First-principles data

Calculations on Zr solute in AlMo₃ (Pm3̄n, cubic) (chemical-potential range limited by precipitation of the pure elements or by vacancies forming spontaneously, without other compounds as competing phases) with DFT (r2SCAN) (remark: this method missed its lab check; this route is in doubt) yield an equilibrium activation energy of diffusion by Mo vacancies, from its most stable site (Mo-rich) of 6.70 eV and an equilibrium activation energy of diffusion by Mo vacancies, from its most stable site (Al-rich) of 6.36 eV.
Calculations on Sn solute in molybdenum mononitride (Pnma, orthorhombic) (chemical-potential range limited by precipitation of the pure elements or by vacancies forming spontaneously, without other compounds as competing phases) with optB86b-vdW on r2SCAN geometries (remark: the same calculation in r2SCAN missed its lab check; the perfect host can distort, which makes this less sure; this route is in doubt) yield an equilibrium activation energy of diffusion by Mo vacancies, from its most stable site (Mo-rich) of 3.09 eV and an equilibrium activation energy of diffusion by Mo vacancies, from its most stable site (N-rich) of 2.01 eV.